Computed values

According to r2SCAN on HSE06 geometries, the H–B complex (H_i–B_C) in β-SiC (3C polytype, charge +1, spin 1/2, about C2v symmetry, nucleus: C with 4 Si at 1.88 to 1.89 Å, 6.16 Å from the atom with the most spin, mean of 2 alike) (remark: probably depends on the cell's size; in a test radical the isotropic part was over 25% off the all-electron value) has a carbon-13 contact hyperfine coupling of 4.12 MHz and a ¹³C anisotropic hyperfine parameter b (A∥ = a + 2b) of 2.55 MHz.

According to HSE06 hybrid DFT, the O–Ge complex (O_C–Ge_C) in diamond (C) (charge +1, spin 1/2, about Cs symmetry, nucleus: O with 2 C at 1.47 Å and 1 Ge at 1.77 Å, part of the defect, 2.09 Å from the atom with the most spin) has an isotropic hyperfine interaction with the oxygen-17 nucleus of -203 MHz, an anisotropic part b of the ¹⁷O hyperfine interaction (A∥ = a_iso + 2b) of -11.7 MHz, an e²qQ/h for ¹⁷O of 10.2 MHz, a quadrupole asymmetry parameter of 0.85, a site spin magnetisation (Voronoi-cell integration) of 0.087 electrons and a s-projected spin magnetization within the atom's PAW sphere of 0.020 electrons.

According to harmonic transition-state theory on optB88-vdW//rev-vdW-DF2, the reaction Ru(chd)(CO)3* + O* → Ru(CO)3* + cyclo[CH(O)CH2CH2CHCHCH]* on Ru(10-15) precovered with 5.9 O per nm² (1.69 nm² cell, chd: 1,3-cyclohexadiene) (remark: the same calculation in rev-vdW-DF2 missed its lab check on clean surfaces' barriers; a ligand is bound by another atom than usual; the layer rearranges into a higher form than its reference, and a lower one may exist; an adsorbed state may be short-lived; the barrier may be far too high, as the path may not begin at the reactant's lowest pose; the search may have missed a lower arrangement of the layer; only an estimate, as no saddle converged; may be too fast, as any rise to the separated fragments isn't counted) has a log10 of the forward reaction rate per site in s⁻¹ at unit coverages and 200 °C of -7.3, a log10 of the forward reaction rate per site in s⁻¹ at unit coverages and 300 °C of -3.5 and a log10 of the forward reaction rate per site in s⁻¹ at unit coverages and 400 °C of -0.9.

At the r2SCAN+rVV10 level, the etch step (*N)2SiF2 + H2O(g) → (*N)SiF2(OH) + *NH (H2O breaking the Si-N back bond; once the site has reacted with 1 HF) on β-Si3N4(10-10) with a mixed termination of 4.5 NH2 nm⁻² and 4.5 NH nm⁻² (cell area 1.32 nm²) (remark: not checked against measurements; other bonds change too) shows an energy change on forming the product from the separated reactants at the most favourable site identified of -0.85 eV.

According to rev-vdW-DF2 with spin-orbit coupling, a bilayer of GaSe-type Ga2SSe (S-Ga-Ga-Se from the bottom) on SnS2 in AbC BaaB stacking (stacking written from the bottom layer up, anion sites capitalized, lattice mismatch fully accommodated by strain) (remark: not checked against measurements) has a VB maximum position w.r.t. the vacuum above the slab (at 0.24 of the Γ→K segment) of -5.974 eV, a VBM weight on layer 1 from the bottom of 10 %, a VBM weight on layer 2 from the bottom of 90 %, an EC(M) − E_vac,top of -5.221 eV, a wavefunction weight on layer 1 from the bottom at the conduction band edge Ec of 99 % and a wavefunction weight on layer 2 from the bottom at the conduction band edge Ec of 1 %.

At the HSE06 on r2SCAN geometries level, amorphous SiO2 with one OH group to six Si, containing one interstitial Sn atom (charge state 0, averaged over cells) (remark: not checked against measurements; the glass is a bond-switching model; a lower path may be missing) shows a barrier to diffuse 10 Å from its lowest-energy site of 2.61 eV.

At the rev-vdW-DF2 level, an ordered monolayer of the thiol C4H10S (R-SH → RS* + ½ H2, R = butyl) on bare ZrN(100) (3.82 molecules per nm², 2 per cell) (remark: not checked against measurements) shows a SAM formation energy per molecule vs the unfunctionalized surface and gas-phase precursor (negative if exothermic) of -2.14 eV, an area-normalized reaction energy with respect to the uncoated substrate and the vapor (negative values favorable) of -8.2 eV/nm² and a φ (uncoated substrate) of 2.73 eV.

At the r2SCAN+rVV10 level, the band of the Hf-O stretch of OH bonded to two Hf (one mode per cell) at the reacting site after the step O-H* + HfCl4 → O-HfCl3* + HCl on amorphous HfO2 with 6.7 OH/nm² (1.2 nm² surface cell) (remark: not checked against measurements; one small patch, and a learned potential made the glass; the product may have lower forms; less sure, as it couples to atoms that were held) shows a surface-normal component of the infrared intensity per cell of 3.9 km/mol.

At the r2SCAN+rVV10 level, the polar Pca2₁ phase of Hf0.5Zr0.5O2 with 6.25 cat.% Zn and 6.25 cat.% W (zero stress, single Hf14Zr14Zn2W2O64 SQS cell, homogeneous polarization switching with polar and spacer layers interchanged) shows a mean anion displacement between the two polarization states, relative to the cations of 0.554 Å and a path-averaged effective charge of an anion of -1.99 e.

According to r2SCAN ΔSCF on r2SCAN+rVV10 geometries, a surface Al atom (bonded to 9 Al, and to Si of the adsorbate; 0.1 Å above the adsorbate-free surface's top heavy atom) beside intact adsorbed Si2Cl6 on pristine Al(111) (adsorption density 0.91 nm⁻²) (remark: its lab check passed, but had no case like this; partly dissociated, with a bond stretched by over 18%; at best metastable, as a reacted form is lower) has an Al 2p3/2 binding energy (referenced to the Fermi level, calibrated to one measured line) of 72.53 eV, a ΔEB(Al 2p3/2) relative to the substrate line of -0.12 eV, an initial-state contribution to the substrate-referenced aluminum 2p3/2 binding-energy shift of -0.15 eV and a relaxation contribution to the Al 2p3/2 chemical shift with respect to the substrate peak of 0.03 eV.

At the r2SCAN+rVV10 level, WF6 on 1 ML H-capped Ge(111) (one H atop each top Ge) (adsorbed without dissociation, 0.80/nm²) (remark: the gap nearly closes, so it's sensitive to the cell and method) shows a net Bader charge of the adsorbate of -0.15 e and an E_vac(after adsorption) − E_vac(before adsorption) of 0.40 eV.

At the LAK on r2SCAN geometries level, InGaZnO4 (R3m) with B on 11.1% of the Zn sites (1.4×10²¹ cm⁻³) (crystal with Ga and Zn in separate layers, periodic array of neutral dopants, at the undoped r2SCAN lattice, site symmetry m, no spin-orbit coupling) (remark: the same calculation in HSE06 missed its lab check; another form is close in energy, and other methods may prefer it) shows a computed ΔEg on doping (host-like band edges) of 0.013 eV.